Simulation summary

ordered In0.6Al0.4P0.6As0.4 (No. 160), under 2 GPa pressure by GFN1-xTB (tight binding) → V/N 24 Å³ per atom
Al4Cr3 (No. 139) by LDA → net spin moment 0.3 μB/atom
Bi2O4Sr (No. 166) by r2SCAN+D3(BJ) → calculated energy gap 2.6 eV
rutile TaO2 (P42/mnm), +2.25% uniaxial strain along [100] by vdW-DF3-opt1 → electronic DOS in a window of about ±0.2 eV centered on the Fermi energy 0.381 states/eV per atom
Ag4Sn (No. 12) by HSE06 (remark: without LO-TO splitting) → highest phonon wavenumber at q = 0 (without LO–TO splitting) 134 cm-1
Pt2S8SnV (No. 156) by LDA → net spin moment 0.1 μB/atom
IrO3Ti (No. 166) by PBEsol → spin polarization P close to the Fermi level 77.08 %
AsB4P2Sb (No. 156) by r2SCAN → ρ 4.561 g/cm3, average distance from each atom to its closest neighbor 2.025 Å, a-axis length 3.368 Å, lattice constant c 11.19 Å, average distance from the B site to its 4 nearest neighbors 2.076 Å
Pb2HfO4 (I4/mmm), on the lattice of Ba2HfO4 by HSE06 → average distance from each atom to its closest neighbor 2.223 Å, average distance from the Pb site to its 9 nearest neighbors 2.880 Å
TiTa3Si2C6 (P3m1) by MACE-MPA-0 (machine-learned potential) → lowest Γ-point phonon frequency excluding acoustic modes (imaginary reported as negative) 40.16 cm-1
ordered YTa0.5Nb0.5O4 (No. 3) by PBEsol (remark: doubtful: two programs disagree under PBEsol) → extinction coefficient at 193 nm 1.006
ordered Cu2HgSi0.5Ge0.5S2Se2 (No. 1), -0.8% (010) biaxial strain by r2SCAN → calculated lowest direct band-gap energy E_dir 0.278 eV
Pb2SnZnSe4 (Pm) by PBEsol → optical absorption threshold at 10 per micron 1.703 eV, R at 589 nm 41.44 %, RI at 589 nm 4.197, extinction coefficient at 589 nm 1.289, RI at 193 nm 1.303, extinction coefficient at 193 nm 1.863
BK3P2 (No. 15) by r2SCAN → formation energy from the elements -0.5 eV/atom
Si2Sn3Y2 (No. 12) by HSE06 → V/N 23 Å³ per atom
As3In4N (No. 25) by PBEsol → V/N 24 Å³ per atom
AlB4Mn2Ta (No. 47) by PBEsol+DMFT → maximum long-time d-shell magnetic moment in the paramagnetic phase 1.213 μB, largest equal-time local magnetic moment of any d shell 2.240 μB, quasiparticle mass renormalization 2.805
Bi3SbSi2Zn2 (No. 5) by r2SCAN → lowest Γ-point phonon frequency excluding acoustic modes (imaginary reported as negative) 40.89 cm-1
Li14Mn2O9 (No. 147) by AM05 → net spin moment 0.4 μB/atom
Li2MgPbS4 (No. 121) by PBEsol+D3 → harmonic mean of the directional hole effective masses 0.611 m_e
BiGaHf2Pt2 (No. 115) by PBEsol → lowest Γ-point phonon frequency excluding acoustic modes (imaginary reported as negative) 90.55 cm-1
CCdFNaO3 (No. 187) by SevenNet-0+D3(BJ) (machine-learned potential) → V/N 13 Å³ per atom
Hg3Zn2S5 (I-4m2), on the lattice of Cd3Zn2S5 by r2SCAN → median optical transition energy E_med 5.112 eV
Br6CaRh (No. 148) by PBEsol → formation energy from the elements -1.0 eV/atom
AlPt2 (No. 62), +2.4% biaxial (010) strain at constant perpendicular cell length by PET-MAD-S 1.6 (machine-learned potential) → E_strain 18.59 meV per atom, half-trace of the in-plane stress tensor (compression negative) 8.113 GPa
Pd4RhSc5 (No. 123), +2% (100) biaxial strain by MACE-MPA-0 (machine-learned potential) → V/N 18 Å³ per atom
AsSb5 (No. 8), -1.6% (001) biaxial strain by rev-vdW-DF2 → V/N 31 Å³ per atom
ordered Cd0.6Hg0.4Se0.8Te0.2 (No. 160) by r2SCAN → C44 12.23 GPa, ν (Hill average) 0.366, polycrystalline longitudinal elastic wave velocity vl 3.214 km s⁻¹, aggregate shear-wave velocity VS 1.476 km s⁻¹, Debye temperature ΘD from the average sound velocity 158.8 K
CdF6Ni (No. 148), +2% [0001] uniaxial strain by PBEsol → harmonic mean of the directional hole effective masses 4.147 m_e, E_strain 0.699 meV per atom, stress along the uniaxial loading direction (positive for tension) 0.980 GPa
SrNiF6 (R-3) by LDA+U (remark: doubtful) → harmonic mean of the directional hole effective masses 3.155 m_e
ordered PdS0.5Se0.5 (No. 115) by GAM → electronic DOS in a window of about ±0.2 eV centered on the Fermi energy 0.267 states/eV per atom, average vF 2.787 10⁵ m/s, G_VRH 15.45 GPa, modulus of elasticity (Hill average) 43.10 GPa, C11 102.9 GPa, C12 25.17 GPa
calcium metavanadate (CaV2O6) (No. 123) by PBEsol → formation energy from the elements -2.5 eV/atom [lab value: CaV2O6 (C2/m): formation enthalpy -2329.3 kJ/mol (single crystal, 298 K)]